Na2PtAs2 (space group No. 63) by r²SCAN+rVV10 => net magnetic moment μ 0.0 μB per atom
Y2AuIn (space group No. 225) by r²SCAN => enthalpy of formation -0.7 eV per atom